We ran r2SCAN + harmonic transition-state theory on an ordinary silicon-silicon bond near the boundary between nitridated SiO2 and the Si(001) surface (1.2 Å into the Si from interface 1, total charge +1, reaction: Si-H-Si → Si-Si + H on a nearby anion) (remark: one path at one site in one model; only H's modes are counted; no tunnelling; not checked against measurements) and found that its kinetic isotope effect on the forward rate, hydrogen over deuterium (at 125 °C) is 1.4, its kinetic isotope effect on the forward rate, hydrogen over deuterium (at 400 °C) is 1.4, its kinetic isotope effect on the reverse rate, hydrogen over deuterium (at 125 °C) is 4.7 and its kinetic isotope effect on the reverse rate, hydrogen over deuterium (at 400 °C) is 2.5. When O vacancy near the amorphous SiO2/amorphous InGaZnO4 interface (5.5 Å into the amorphous SiO2 from interface 1, total charge +1, reaction: among the atoms of Si-H-Si, a step that breaks O-Si and Si-H and forms In-O, O-H and Si-Si) is calculated with r2SCAN + harmonic transition-state theory (remark: one path at one site in one model; a more direct path may be much lower; only H's modes are counted; no tunnelling; not checked against measurements), the kinetic isotope effect on the forward rate, hydrogen over deuterium (at 125 °C) is 2.1, the kinetic isotope effect on the forward rate, hydrogen over deuterium (at 400 °C) is 1.7, the kinetic isotope effect on the reverse rate, hydrogen over deuterium (at 125 °C) is 3.6 and the kinetic isotope effect on the reverse rate, hydrogen over deuterium (at 400 °C) is 2.3.